low-cristobalite SiO2(101) carrying 4.9 single silanol (≡Si–OH) sites per nm², etch step (*O)SiF3 + HF(g) + H2O(g) → *OH + H2O(g) + SiF4(g) (HF breaking the last Si-O back bond, with H2O as the proton's relay), A_cell = 1.63 nm² by r²SCAN+rVV10 (remark: not checked against measurements) => total binding energy of the two coadsorbed reactants relative to the free molecules and surface (negative if bound) -1.39 eV, energy of reaction for infinitely separated reactants and products 0.01 eV, E(adsorbed products) − E(separated reactants) -1.17 eV, energy change on desorption of both gaseous product molecules 1.18 eV
amorphous Si3N4 surface terminated with 4.3 NH2 and 4.3 NH per nm², etch step (*N)3SiF + HF(g) + HF(g) → (*N)2SiF2 + *NH + HF(g) (HF breaking the Si-N back bond, with a second HF as the proton's relay), cleavage of the 1.74 Å bond of the Si initially coordinated by F at 1.61 Å and N at 1.74, 1.74 and 1.75 Å, cell area 1.16 nm² by r²SCAN+rVV10 (remark: not checked against measurements; a proton is already shared or passed in the adsorbed state; one patch of a glass that a learned potential made; one site of one small amorphous model; the surface is metastable, as it has a lower form) => total binding energy of the two coadsorbed reactants relative to the free molecules and surface (negative if bound) -1.83 eV